Calculated properties

formula & space group & case & method & result \\
\hline
hexagonal Ca2Os3Zn(0001) surface & #194 & slab: large & learned potential, on a structure that it relaxed and DFT didn't & machine-learning force field (MLFF) adsorption energy ΔE_ads of N at a geometry relaxed only with the MLFF -0.69 eV; machine-learning force field (MLFF) adsorption energy ΔE_ads of O at a geometry relaxed only with the MLFF -0.15 eV; MLIP-predicted adsorption energy difference (N minus O) at the MLIP-optimized geometry without DFT reoptimization -0.54 eV \\
La2NiCu2 & Cmcm & (010) surface & learned potential, on a structure that it relaxed and DFT didn't & machine-learning force field (MLFF) adsorption energy ΔE_ads of N at a geometry relaxed only with the MLFF -1.19 eV \\
Y9Bi2RuSe6 & R-3 & (2-1-16) surface & learned potential, on a structure that it relaxed and DFT didn't & machine-learning force field (MLFF) adsorption energy ΔE_ads of N at a geometry relaxed only with the MLFF -1.87 eV \\
C14 Laves phase ScTc2 & P63/mmc & (0001) surface & learned potential, on a structure that it relaxed and DFT didn't & machine-learning force field (MLFF) adsorption energy ΔE_ads of N at a geometry relaxed only with the MLFF -1.12 eV; machine-learning force field (MLFF) adsorption energy ΔE_ads of O at a geometry relaxed only with the MLFF -1.78 eV; MLIP-predicted adsorption energy difference (N minus O) at the MLIP-optimized geometry without DFT reoptimization 0.66 eV \\